formula & symmetry & method & occupation n_2p per N atom & mean energy of the filled nitrogen 2p states measured from the valence band edge [eV] & occupation n_3p per S atom & mean energy of the filled sulfur 3p states measured from the valence band edge [eV] \\
\hline
CH6N2OS & P2_1/c, #14 & r²SCAN+rVV10 & 4.1 & -5.57 & 4.5 & -1.05 \\